Computed values

## (11-20) trigonal HfNi2As2 surface [P-3m1], 3.9 Å film
DFT-PBEsol results
density of states within about 0.2 eV of the Fermi energy: 0.743 states/eV per atom

## Sc3FeIn3Ge2 [P-62m], (10-10) surface, 6.1 Å film
DFT-PBEsol results
workfunction: 3.79 eV

## rhombohedral Bi6O8S [R-3]
AM05 results
remark: doubtful: it includes the strain energy of another functional's geometry
formation energy: -1.05 eV/atom

## monoclinic Li3HTeO4 [P21/m], Cu_{Li} defect (site 1 of 2), 1 in 12
HSE06+D3(BJ) results
remark: doubtful: it includes the strain energy of another functional's geometry
energy of substitution: 3.49 eV

## Ga2AlPSb2 [P1], Sn substituting for Sb (site 4 of 4), 1 in 12
DFT-PBEsol results
unit-cell parameter a: 4.164 Å
b-axis lattice constant: 8.315 Å
c-axis lattice parameter: 9.359 Å
mean dopant–neighbour distance over the 4 closest atoms: 2.587 Å
volume change per atom: 0.000 %

## orthorhombic In7GaSb8 [Pmm2], v_{Sb}^{0} defect (site 2 of 6), 32-atom cell
DFT-HSE06 results
theoretical HOMO-LUMO energy gap ΔEHL: 0.000 eV

## rhombohedral Rb3BiF6 [R3], O_{i}^{0} defect, 30-atom cell
DFT-r2SCAN results
largest atomic shift in the host crystal: 1.404 Å

## (110) orthorhombic PbClBr surface [Pnma], 3.9 Å film
DFT-PBEsol results
electron affinity χ: 3.85 eV

## orthorhombic MgHgSe2 [Pmn21]
DFT-PBEsol results
bulk modulus B0: 48 GPa

## (110) tetragonal Zr4CN surface [I41md], 5.4 Å film
DFT-PBEsol results
workfunction: 3.19 eV

## tetragonal MgAuZn2 [I4/mmm]
r²SCAN+SOC results
formation energy: -0.27 eV/atom

## Nb2CSb [R-3m], Sn substituting for Sb, 1 in 13
BLYP results
remark: doubtful: it includes the strain energy of another functional's geometry
energy of substitution: 0.15 eV